Crystal, Symmetry, System, Theory, 193 nm refractive index (RI) of the film, Film extinction coefficient at 193 nm
AsNiSc2, "P21/m, #11", "gap: HSE06, wavelength: 193, period: 100, width: 30, height: 150", "PBEsol, with independent particles", 1.61, 1.90